{"compound": "cubic Y2O3", "space_group": "Ia-3", "system": "vacancy of O, net spin 1 μB at charge +1 and 0 μB at charge 0", "method": "HSE06", "remark": "such values missed their lab check", "full width at half maximum of the emission band at 0 K for electron capture at charge +1 [eV]": 0.46}
{"compound": "low-density amorphous structure of InGaZnO₄ at 5.53 grams per cubic centimetre", "system": "O atom (bonded to 2 In, 1 Ga and 1 Zn at 1.90 to 2.25 Å), pristine structure from quench run 7", "method": "r²SCAN", "remark": "such values missed their lab check; a learned potential made the glass", "¹⁷O NMR quadrupolar coupling parameter C_Q [MHz]": -2.75, "electric field gradient asymmetry parameter": 0.37}
{"compound": "diamond-structure Ge (Fd-3m) in which B replaces 1.85% of the atoms (N_B = 8.1×10²⁰ cm⁻³)", "system": "neutral dopants in a periodic supercell, undoped r2SCAN lattice parameters, without SOC, CBM taken at L", "method": "HSE06 on r2SCAN geometries", "remark": "not checked against measurements", "VBM energy of the doped crystal relative to the pristine VBM, after alignment at the host cores [eV]": 0.089, "remaining spectral weight at the top of the valence band [%]": 99, "boron character of the valence band edge [%]": 1.4, "shift of the conduction band minimum on doping, referenced to the host atomic cores [eV]": 0.027, "spectral weight PKm(k) of the conduction band edge state [%]": 99, "proportion of the CBM wavefunction residing on B [%]": 1.5}
{"compound": "amorphous In-Ga-Zn oxide (In:Ga:Zn = 5:1:6)", "system": "O atom (bonded to 1 In and 3 Zn; 3.09 Å from the defect) at an O vacancy holding one H (charge -1; as H on metal; the missing O was bonded to 1 In, 1 Ga and 2 Zn; nearest metals Zn at 2.0 Å, In at 2.1 Å, Zn at 2.3 Å, Ga at 2.4 Å and Zn at 2.9 Å)", "method": "r²SCAN", "remark": "not checked against measurements; a learned potential made the glass; it may ionize in a larger cell; metals trap two of the electrons, and in HSE06 such forms are almost never as stable as charge +1; without the cell's charged background, about 0.2 eV higher per unit of positive charge; with the core hole its sign may differ", "initial-state oxygen 1s core-electron binding energy minus its mean value in the film without defects [eV]": 0.10, "ΔEB(O 1s, initial state) with respect to the same site in the defect-free cell [eV]": 0.05}
{"compound": "amorphous SiO2 with 4.1 OH per nm²", "system": "reaction [C4H12NSi]* + Mo(C6H6)2 → [C4H12NSi]Mo(C6H6)* + C6H6 at a full inhibitor layer of bis(dimethylamino)dimethylsilane (bound by SiMe2(NMe2)2 + H* → SiC4H12N* + C2H7N; 2.1 per nm²), less one molecule per cell,, 1.45 nm² cell, gas at 10 Pa", "method": "transition-state theory on HSE06-D3(BJ)//r2SCAN+rVV10", "remark": "not checked against measurements; a structure isn't fully relaxed; from a constrained structure, not a true saddle; one patch of a glass that a learned potential made; the reference layer relaxed to a lower form; the slab has a lower form; with estimated vibrations", "log10(net TOF / s⁻¹) at 150 °C, without competing reactions": -26.2, "log10(net TOF / s⁻¹) at 250 °C, without competing reactions": -21.3, "log10(net TOF / s⁻¹) at 350 °C, without competing reactions": -17.9}
{"compound": "Si(111), with one CH3 on each top Si atom", "system": "etch step (*Si)3Si(CH3) + H2O(g) → (*Si)3Si(OH) + CH4(g) (H2O replacing CH3), lateral cell area of 1.15 nm²", "method": "r2SCAN+rVV10", "remark": "this method missed its lab check on barriers", "activation barrier relative to the adsorbed state [eV]": 2.71, "saddle-point energy relative to the separated reactants [eV]": 2.59, "energy barrier of the back reaction from the adsorbed products [eV]": 3.66, "overall barrier height with desorption, max(Ej − Ei) for state j after state i [eV]": 2.71}
{"compound": "hydroxylated monoclinic HfO2(001), with 7.6 bridging OH per nm²", "system": "band of the O-H stretch of OH bonded to two Hf (one mode per cell) at the reacting site before the step O-H* + SiMe3(NMe2) → O-SiMe3* + HNMe2, 1.1 nm² cell", "method": "r2SCAN+rVV10", "remark": "not checked against measurements", "surface-normal component of the infrared intensity per cell [km/mol]": 11}
{"compound": "the reaction CH2CCH* → CH2C* + CH* on Al/Rh-terminated RhAl(110)", "method": "RPBE//rev-vdW-DF2", "remark": "not checked against measurements", "ΔE of reaction with adsorbates at infinite separation [eV]": 1.23}
{"compound": "e + WO₂F → O + WOF+ + 2e (dissociative ionization, gas phase)", "method": "ωB97M-V//ωB97X-D3(BJ)", "remark": "not checked against measurements", "thermodynamic energy threshold E_thr at 0 K [eV]": 15.82}
{"compound": "gaseous AlCpH", "system": "name: (cyclopentadienyl)hydridoaluminium", "method": "ωB97M-V//ωB97X-D3(BJ)", "remark": "not checked against measurements", "vertical ionization potential [eV]": 6.37, "adiabatic IP [eV]": 5.24, "EA_vert [eV]": 0.29, "adiabatic electron affinity (rearranged anion) [eV]": 1.20, "vertical detachment energy of the rearranged anion [eV]": 2.11}
{"compound": "the reaction Cu(P(CH3)3)(acac)* → Cu(P(CH3)3)* + acac* on Al-terminated θ-CuAl2(001)", "system": "acac: acetylacetonate", "method": "RPBE//rev-vdW-DF2", "remark": "the barrier may be too low, as DFT didn't follow the whole path", "saddle-point energy with respect to the gaseous reactant [eV]": -1.59}
{"compound": "0.25 ML O(hcp)/Ru(0001)-(2×2)", "system": "Si atom (in C3H9Si; bonded to 3 C, and to O of the surface) of reacted SiHMe3 (split into C3H9Si (on O) and H (on Ru)), θ = 0.99 nm⁻²", "method": "r2SCAN+rVV10", "remark": "other products may be lower", "internuclear distance of the silicon-carbon bond [Å]": 1.86, "r(Si_ads–O_surf) [Å]": 1.70, "vertical distance above the highest heavy atom of the adsorbate-free surface [Å]": 1.9}
{"compound": "H-transfer step from adsorbed CH₃CH₂CH₂CH to the Mo(110) surface, CH₃CH₂CH₂CH* → CH₃CH₂CH₂C* + H*", "method": "rev-vdW-DF2", "breaking C-H bond distance at the TS [Å]": 1.48, "TS imaginary mode frequency with a frozen slab (absolute value) [cm^-1]": 828, "total net Bader charge of the adsorbed species in the TS geometry [e]": -0.93, "zero-point vibrational energy correction to the forward reaction barrier [eV]": -0.07}
{"compound": "reaction WOBr₃(g) + e⁻ → WOBr₂⁺(g) + Br⁻(g) + e⁻", "method": "B2GP-PLYP-D3(BJ)//ωB97X-D3(BJ)", "remark": "not checked against measurements", "thermodynamic energy threshold E_thr at 0 K [eV]": 8.45}
{"compound": "oxygen vacancy in amorphous In–Ga–Zn–O (In:Ga:Zn = 2:1:2)", "system": "mean over 5 sites with 1 In + 1 Ga + 1 Zn around the O site, Fermi level at the conduction band minimum, against ½O2", "method": "HSE06", "remark": "a learned potential made the glass; not checked against measurements; some of its traps are shallow in r2SCAN, and may ionise in a larger cell", "defect formation energy E^f[X^q] for q = 0 [eV]": 3.39}
{"compound": "orthorhombic Hf0.5Zr0.5O2 between TiN(111) electrodes with 5.6 more O per nm²", "system": "O atom (bonded to 3 Zr at 2.13 to 2.41 Å and 2 Hf at 2.28 to 2.31 Å; 5.2 Å into the orthorhombic Hf0.5Zr0.5O2 from the electrode's outer plane that the polarization points towards) in a stack", "method": "r²SCAN", "remark": "one small model of the interface; the oxide has a head-to-head domain wall", "ground-state Bader charge of O [e]": -1.30}
{"compound": "aqueous oxidation of the Si-C bond of Si(OH)3-CH2SiH3 (a cluster model of SiC or SiCO) by H2O2", "system": "explicit solvation by 3 extra waters, 1 molar etchant, oxidation in more than one elementary step", "method": "ωB97M-V/SMD//B3LYP-D4", "remark": "this method missed its lab check", "overall free-energy barrier ΔG‡ (25 °C, largest climb from the reactants or any earlier minimum) [kJ mol⁻¹]": 164.3, "log10 of the Eyring rate constant per bond (s⁻¹) at 25 °C and 1 M etchant": -16.0, "log_10 of the per-bond second-order Eyring rate constant (M⁻¹ s⁻¹) at 25 °C in the dilute limit": -16.0}
{"compound": "adlayer of CH on Al-terminated γ-TiAl(110)", "system": "simulation cell of 1.37 nm² in the surface plane", "method": "rev-vdW-DF2", "remark": "not checked against measurements", "average formation energy per adsorbate with respect to CH₄ and H₂ gases, 0.7 adsorbates/nm² [eV]": 0.69, "average formation energy per adsorbate with respect to CH₄ and H₂ gases, 2.2 adsorbates/nm² [eV]": 0.67, "average formation energy per adsorbate with respect to CH₄ and H₂ gases, 4.4 adsorbates/nm² [eV]": 0.82, "average formation energy per adsorbate with respect to CH₄ and H₂ gases, 6.6 adsorbates/nm² [eV]": 1.04}
{"compound": "bare Ir(111)", "system": "surface Ir atom (bonded to 9 Ir, and to C and Co of the adsorbate; level with the adsorbate-free surface's top heavy atom) beside intact adsorbed CoCp(CO)2, coverage 0.98 per nm²", "method": "RPBE ΔSCF on r2SCAN+rVV10 geometries", "remark": "its lab check passed, but had no case like this; partly dissociated, with a bond stretched by over 18%; at best metastable, as a reacted form is lower", "EB(Ir 4f7/2) (EF = 0, calibrated to one experimental line) [eV]": 60.62, "iridium 4f7/2 core-electron binding energy shift (ΔCEBE) from the same level in the substrate [eV]": -0.19}
{"compound": "loss of one H atom from adsorbed CH₃CH₂CH₂ to the N/Ti-terminated TiN(100) surface, leaving CH₃CH₂CH* and H*", "method": "RPBE//rev-vdW-DF2", "remark": "not checked against measurements", "ΔE of reaction with adsorbates at infinite separation [eV]": 1.64}
{"compound": "wurtzite GaN with Mg on 8.33% of the cation sites and Nb on 4.17% of the cation sites", "system": "stress-free, one quasi-random Ga42Mg4Nb2N48 cell", "method": "r²SCAN", "remark": "the same calculation in r2SCAN+rVV10 missed its lab check", "optical dielectric constant normal to the c-axis": 5.49, "high-frequency relative permittivity ε∞ along c": 5.68}
{"compound": "gaseous Rh(SiH2Cl)(acac)Cl", "system": "acac: acetylacetonate", "method": "ωB97X-D3(BJ)", "total dipole moment [D]": 6.02}
{"compound": "the reaction CH3CH2CH2CH3* → CH3CH2CH2CH2* + H* on Co/Si-terminated CoSi(100)", "method": "RPBE//rev-vdW-DF2", "remark": "not checked against measurements", "ΔE of reaction with adsorbates at infinite separation [eV]": 0.43}
{"compound": "anatase TiO₂ co-doped with 1 Sb on Ti and 1 N on O sites per 8 formula units", "system": "lowest-energy arrangement identified, unstressed, Cm, a ≤ b in the ideal anatase setting", "method": "PBEsol on r2SCAN+rVV10 geometries", "remark": "this method missed its lab check", "electronic contribution to the permittivity along a": 6.40, "optical dielectric constant along the b axis": 6.76, "ε∞ (E ∥ c)": 6.31}
{"compound": "MoF6 adsorbed on bare monoclinic WO3(001)", "system": "coverage 0.92 per nm², intact", "method": "RPBE-D3//r2SCAN+rVV10", "remark": "not checked against measurements", "adsorption energy, negative when adsorption is favourable [eV]": -0.51}
{"compound": "m-Hf₀.₅Zr₀.₅O₂ (1̄01) slab in vacuum (P21/c, 10 cation layers)", "system": "Hf planes alternating with Zr planes, no capping or adsorbates", "method": "r2SCAN+rVV10", "remark": "not checked against measurements", "surface energy γ (mean of both faces) [J/m^2]": 1.7, "ΔE vs. bulk monoclinic (P21/c) [meV per cation]": 381.8, "absolute value of the vacuum-level discontinuity across the film [eV]": 0.01}
{"compound": "Mo(CO)₃ adsorbed on the Si-terminated Mo₃Si(110) surface", "method": "rev-vdW-DF2", "remark": "this method missed its lab check", "formation energy ΔEf with respect to solid molybdenum and gaseous CH₄, H₂O and H₂ [eV]": 3.93}
{"compound": "NH₂/H-terminated AlN(101̄0) (one NH₂ on each surface Al, one H on each surface N)", "system": "band of the N-H stretch of weakly hydrogen-bonded NH bonded to three Al (one mode per cell) at the reacting site after the step N-H* + HfCl4 → N-HfCl3* + HCl, lateral cell size 0.9 nm²", "method": "PBEsol", "remark": "the product may have lower forms", "⟨d⟩ of the stretching bonds [Å]": 1.040}
{"compound": "gaseous MoO2(acac)⁻", "system": "triplet, anion of: (acetylacetonato)dioxomolybdenum", "method": "ωB97X-D3(BJ)", "remark": "a ground state's spin is unsure", "q_Hirshfeld(Mo) [e]": 0.79, "Hirshfeld partial charge of each terminal O ligand at the Mo center [e]": -0.50, "stockholder (Hirshfeld) charge of the coordinated acetylacetonate [e]": -0.79, "Hirshfeld spin density on Mo": 0.85, "Hirshfeld spin population per terminal O on the central Mo": 0.05, "Hirshfeld spin population on the acetylacetonato ligand": 1.04}
{"compound": "amorphous indium-gallium oxide (2:1 In:Ga)", "system": "In atom (with a share of the trapped electrons; neighbours O at 2.19, 2.30, 2.31, 2.38 and 2.53 Å; nearest metal In at 3.03 Å; 1.86 Å from the defect) at an O vacancy (charge 0; the missing O was bonded to 4 In; nearest metals In at 1.9 Å, In at 2.1 Å, In at 2.2 Å, In at 2.6 Å and In at 3.6 Å)", "method": "r²SCAN", "remark": "a learned potential made the glass; it may ionize in a larger cell", "defect-induced increase in the s-electron population of the atom's sphere": 0.16}
{"compound": "an isolated pair of neutral Ar and Pd atoms", "system": "lowest electronic state found, spin-unrestricted", "method": "scalar-relativistic r2SCAN", "net unpaired electron count at an internuclear distance of 2 Å": 0.00, "net unpaired electron count at an internuclear distance of 2.2 Å": 0.00, "net unpaired electron count at an internuclear distance of 2.4 Å": 0.00}
{"compound": "β-silicon nitride", "space_group": "No. 176", "system": "defect pair of Ge incorporated on the Si sublattice and a Si vacancy (Ge(Si)–V(Si)), lowest formation energy configuration for each q", "method": "r²SCAN", "remark": "not checked against measurements", "minimum principal component of the elastic dipole tensor, charge state -2, Fermi level at the valence band maximum (positive for expansion) [eV]": -4.9, "intermediate principal value of the force dipole tensor (elastic dipole, positive for dilation of the crystal) in the -2 charge state, EF at the valence band top [eV]": 7.3, "highest elastic dipole principal value for the defect with charge -2, Fermi level at the top of the valence band (expansion positive) [eV]": 10.9}